Al₂O₃(100) (C2/m) grown on Pb₂ZrTiO₆(110) (I4mm) [perovskite (100)] was studied in r2SCAN+rVV10 with HSE06 band edges (remark: this method missed its lab check), where its conduction offset (film less substrate) equals 2.76 eV.
Within r2SCAN+rVV10 with HSE06 band edges, Bi₁₂SiO₂₀(110) (I23) grown on ScAlN₂(110) (Pmc2₁) [wurtzite (10-10)] is found to have a conduction offset (film less substrate) of -1.64 eV.